amorphous InGaZnO4 of low density (5.24 g/cm³), O atom (of a hydroxyl; neighbours Ga at 1.88 Å (which has 4 O), In at 2.15 Å (5 O); H at 0.966 Å; 0.97 Å from the defect) at interstitial H (charge +1; as a hydroxyl; nearest metals Ga at 2.4 Å, In at 2.6 Å, Zn at 3.2 Å, Zn at 3.4 Å and Ga at 3.8 Å), 1 eV broadening, energy scale calibrated to ZnO's measured peak / LAK with a full core hole on r²SCAN geometries (remark: not checked against measurements; a learned potential made the glass; the structure isn't a minimum in HSE06) / peak cross-section of the O K-edge absorption (1st of 4 peaks): 1.19 Mb / peak cross-section of the O K-edge absorption (2nd of 4 peaks): 1.05 Mb / peak cross-section of the O K-edge absorption (3rd of 4 peaks): 0.66 Mb / peak cross-section of the O K-edge absorption (4th of 4 peaks): 0.54 Mb